crystal; symmetry; case; method; ⟨dNN⟩ [Å]; vertical distance between the film's topmost and bottommost nuclei [Å]; smallest interatomic separation [Å]
tetragonal RhNbZr2; P4/mmm; (110) face, thickness t = 11.6 Å; r²SCAN; 2.793; 9.478; 2.692
tetragonal CoIr8; I4/mmm; (100) face, thickness t = 8.0 Å; GGA-PBEsol; 2.575; 6.542; 2.540
tetragonal ZnCu2Au; I-4m2; (100) face, thickness t = 5.6 Å; r²SCAN; 2.612; 3.772; 2.583
orthorhombic CuRb2Cl2Br2; Cmce; (001) face, thickness t = 3.6 Å; r²SCAN; 2.581; 2.448; 2.237
tetragonal Cu3NiCo; I4mm; (110) face, thickness t = 5.3 Å; r²SCAN; 2.455; 3.508; 2.408
monoclinic Sn2PtLa2; C2/m; (010) face, thickness t = 9.3 Å; r²SCAN; 2.860; 7.529; 2.623
orthorhombic Ag4Pd3; Immm; (010) face, thickness t = 4.0 Å; r²SCAN; 2.773; 2.634; 2.772
Ba2AgSi; R3m; (11-20) surface, 6.8 Å film; r²SCAN; 2.915; 4.646; 2.544